{"formula": "Ga(iPr)3 adsorbed on bare Cu(111)", "case": "adsorbed as the whole molecule, 0.67 per square nanometre", "xc": "r²SCAN+rVV10", "remark": "at best metastable, as a reacted form is lower in r2SCAN+rVV10", "net Bader charge on the adsorbate [e]": -0.19, "work function change on adsorption [eV]": -0.44}
{"formula": "CO/fluorinated α-Al2O3(0001) (15.3 bridging F nm⁻²)", "case": "adsorbed as the whole molecule, 0.73 per square nanometre", "xc": "r²SCAN+rVV10", "net Bader charge on the adsorbate [e]": 0.01, "vacuum level shift on adsorption [eV]": 0.00}
{"formula": "HNMe2 adsorbed on α-quartz SiO2(0001) with 9.7 geminal silanols per nm²", "case": "adsorbed as the whole molecule, 0.70 per square nanometre", "xc": "r²SCAN+rVV10", "net Bader charge on the adsorbate [e]": 0.23, "vacuum level shift on adsorption [eV]": -0.94}
{"formula": "H2S on 1 ML H-capped 4H-SiC(0001) (one H atop each top Si)", "case": "adsorbed as the whole molecule, 1.02 per square nanometre", "xc": "r²SCAN+rVV10", "net Bader charge on the adsorbate [e]": 0.00, "vacuum level shift on adsorption [eV]": 0.37}
{"formula": "atomic N adsorbed on Rh(111) precovered with 6.0 NH per nm²", "case": "1.01 nm² cell", "xc": "rev-vdW-DF2", "remark": "the layer rearranges into a higher form than its reference, and a lower one may exist", "net Bader charge on the adsorbate [e]": -0.70, "work function change on adsorption [eV]": 0.04, "highest harmonic wavenumber of the adsorbate [cm-1]": 533}
{"formula": "NH2 adsorbed on O-precovered Mo(110) with 8.0 O atoms per nm²", "case": "supercell area of 1.12 nm²", "xc": "rev-vdW-DF2", "net Bader charge on the adsorbate [e]": -0.43, "work function change on adsorption [eV]": -0.29, "highest harmonic wavenumber of the adsorbate [cm-1]": 3381}
{"formula": "CHCC on the silicon-terminated (021) surface of C49-phase TiSi2 (lattice parameters a < c < b)", "xc": "rev-vdW-DF2", "net Bader charge on the adsorbate [e]": -1.93, "work function change on adsorption (one adsorbate per 1.36 nm²) [eV]": -0.21, "highest harmonic wavenumber of the adsorbate [cm-1]": 3040}
{"formula": "adsorbed CH2CH on W(110)", "xc": "rev-vdW-DF2", "net Bader charge on the adsorbate [e]": -1.07, "work function change on adsorption (one adsorbate per 1.14 nm²) [eV]": -0.33, "highest harmonic wavenumber of the adsorbate [cm-1]": 2950}